Calculated properties

According to r²SCAN+rVV10, a single Ge adatom on 1L h-BN (remark: not checked against measurements) has an adsorption energy from the free atom (negative if bound) of -0.662 eV. According to PBEsol on HSE06 geometries, Fe on Ga's site next to O on N's site in wurtzite GaN (P63mc) (charge +1, spin 5/2, about Cs symmetry, nucleus: Fe with 3 N at 1.94 Å and 1 O at 2.03 Å, part of the defect and with the most spin) (remark: transition-metal guests' couplings missed their lab check; the orbital term is left out, and may be large) has an isotropic ⁵⁷Fe hyperfine coupling a of -9.45 MHz and an axial ⁵⁷Fe hyperfine coupling b (A∥ = a + 2b) of -0.06 MHz. At the RPBE-D3//r²SCAN+rVV10 level, α-cristobalite SiO2(101) with 4.9 NH2 per nm² and adsorbed O2 (coverage 0.61 per nm², intact) (remark: not checked against measurements; the surface is metastable, as it has a lower form) shows an adsorption energy (negative if bound) of -0.13 eV. According to DFT-r2SCAN, a fluorine substitutional on oxygen complexed with the hydrogen interstitial (F_O–H_i) in rhombohedral LAO (charge 0, C1 symmetry, atom: the defect's H, with 1 Al, 1 F, 1 O and 2 La as neighbours) has an on-site force constant (stiffest axis, with all other atoms held) of 7.76 eV/Å², an on-site force constant (middle axis, with all other atoms held) of 6.93 eV/Å², an on-site force constant (softest axis, with all other atoms held) of 5.83 eV/Å² and a harmonic zero-point energy with H less that with D of 73 meV.